Calculated properties

| Crystal | Case | Functional | ⟨d⟩ of the stretching bonds [angstrom] |
|---|---|---|---|
| α-cristobalite SiO2(101) with 4.9 single silanols per nm² | band of the O-H stretch of weakly hydrogen-bonded OH bonded to Si (the lower in wavenumber of 2 such; 4 modes per cell), 1.6 nm² cell | GGA-PBEsol | 0.984 |